First-principles data

Task: estimate the r2SCAN meta-GGA result for CrFe2Ge3 (Cmmm).
Answer: ΔE_f 0.00 eV per atom

Q: What does r2SCAN meta-GGA give for SrWTeO6 (P-421m)?
A: The magnetization M is 0.00 μ_B/atom.

Task: estimate the r2SCAN meta-GGA result for Cs3RhO3 (P-1) (remark: the magnetic order is undecided).
Answer: largest atomic magnetic moment 0.98 μB, saturation magnetisation μ_0M_s 0.14 T and energy of the lowest non-ferromagnetic order relative to the ferromagnetic state 0.2 meV per magnetic atom

Q: What does r2SCAN+rVV10 give for Nb9O18I10 (P-1)?
A: The atomic volume is 24.3 Å³ per atom.

Q: What does r2SCAN+rVV10 give for NaRuIF5 (P-1)?
A: The atomic volume is 16.4 Å³ per atom.

Q: What does r2SCAN+U give for BaCo3V2O8(OH)2 (R-3m)?
A: The crystallographic density D_x is 4.51 g/cm^3.

Q: What does r2SCAN+rVV10 give for yttrium antimonide (YSb) (P63/mmc)?
A: The magnetization M is 0.00 μ_B/atom.

Task: estimate the r2SCAN meta-GGA result for SrCaGa4H4 (P-3m1).
Answer: ΔE_f -0.48 eV per atom

Task: estimate the r2SCANh result for In2AlRhS6 (R3).
Answer: calculated smallest direct gap 2.08 eV and crystallographic density D_x 4.79 g/cm^3

When LuTaO4 (phase not stated) is measured, the density is 9.75 g/cm³.
Q: What does r2SCAN meta-GGA give for M-type lutetium tantalate?
A: The crystallographic density D_x is 9.82 g/cm^3, the signed distance to the hull of all other phases (positive above) is -60 meV per atom and the energy of cohesion is 7.46 eV per atom.

Task: estimate the DFT (PBE) result for silicon pyrophosphate (SiP2O7) (P63/m).
Answer: calculated smallest direct gap 5.76 eV

Task: estimate the r2SCAN meta-GGA result for Mn3Ru (I4/mmm).
Answer: bulk elastic modulus 132 GPa